## ordered Na₀.₅Li₀.₅InTe₂ in I-4, No. 82, +1.5% shear, axes [001] and [100]
r2SCAN results
remark: without LO-TO splitting
highest-frequency Γ mode without LO–TO splitting: 264 cm⁻¹

## MnFeNiGa in F-43m, No. 216, under an applied pressure of 5 GPa
r2SCAN results
near-Fermi-level density of states (DOS, window half-width ≈ 0.2 eV): 0.541 states/eV per atom
mean carrier speed at the Fermi energy: 2.089 10⁵ m/s
spin polarization near the Fermi level: 68.99 %
largest on-site spin moment: 3.112 μ_B